First-principles data

| formula | space group | system | method | remark | result |
|---|---|---|---|---|---|
| trigonal iron silicide (Fe₂Si) | P-3m1 | (11-20)-oriented surface, film 3.9 angstroms in thickness | SOGGA | - | vacuum work function 4.75 eV |
| tetragonal strontium gallium aluminum selenide (SrGaAlSe₄) | P4/nbm | - | HSE12 | - | calculated band-gap energy 3.06 eV |
| tetragonal intermetallic Co₂Pt₄AuCu | P4mm | Fe substituting for Co (site 2 of 2), 25% Fe doping | PBEsol | - | DOS within ~0.4 eV of E_F 0.904 states/eV per atom; spin polarization near the Fermi level -31.58 %; net μ_spin per cell 10.82 Bohr magnetons; maximum local spin moment 3.043 Bohr magnetons |
| monoclinic Be₂Cl₃I | Cm | Ga substituting for Be, 1 of 12 replaced | HSE06+D3(BJ) | doubtful: it includes the strain energy of another functional's geometry | substitution energy 2.27 eV |
| Ga4AlSb5 | Cm | neutral Ga vacancy (site 2 of 4), 30-atom cell | LDA | - | net μ_spin per cell 0.996 Bohr magnetons; maximum local spin moment 0.207 Bohr magnetons |
| monoclinic intermetallic MoPt₄Ni₃ | C2/m | Co substituting for Ni (next to 4 Mo and 8 Pt), 1 of 12 replaced | r2SCAN | - | DOS within ~0.4 eV of E_F 1.000 states/eV per atom; spin polarization near the Fermi level -32.11 %; maximum local spin moment 1.905 Bohr magnetons |
| orthorhombic scandium ruthenium germanide (Sc₆Ru₅Ge) | Immm | (001)-oriented surface, film 20.2 angstroms in thickness | r2SCAN | - | surface energy 2.24 J/m2 |
| orthorhombic intermetallic Nb₃V₅(100) slab | Cmmm | film 7.8 angstroms in thickness | r2SCAN+D3(BJ)-ATM | - | vacuum work function 3.69 eV |
| PtCu3 | Pm-3m | Pd substituting for Pt, 1 in 8 | AM05 | - | DOS within ~0.4 eV of E_F 0.476 states/eV per atom |
| RuCo2Ni2Al5 | Cm | Zn substituting for Co (14-fold site), 1 in 6 | PBEsol | - | DOS within ~0.4 eV of E_F 0.477 states/eV per atom; spin polarization near the Fermi level -4.33 %; net μ_spin per cell 2.684 Bohr magnetons; maximum local spin moment 0.539 Bohr magnetons |
| monoclinic indium tin sulfide (In₂Sn₃S₇) | P2₁/m | neutral Sn-site vacancy (site 2 of 3), 48-atom supercell, elemental reference states | r2SCAN+SOC | doubtful: it includes the strain energy of another functional's geometry | E_f 1.26 eV |
| MgPt2Al | I4/mmm | neutral Al vacancy, 32-atom cell | PBEsol | - | DOS within ~0.4 eV of E_F 0.222 states/eV per atom |